Simulation summary

## ordered RbLiTe0.75Se0.25 (I4mm)
mBEEF results
energy of mixing ΔE_mix (reference states: RbLiTe and RbLiSe, both in space group P4/nmm): 7.972 meV atom⁻¹